{"compound": "CO* on N-precovered Al-terminated γ-TiAl(110) (13.9 N per nm²)", "system": "cell cross-section 1.37 nm^2", "method": "rev-vdW-DF2", "remark": "the surface itself rearranges; the layer rearranges into a higher form than its reference, and a lower one may exist; the layer has a lower arrangement that the search missed; may include a further rebuilding of the surface", "work function change on adsorption [eV]": 0.01, "highest harmonic wavenumber of the adsorbate [cm-1]": 820}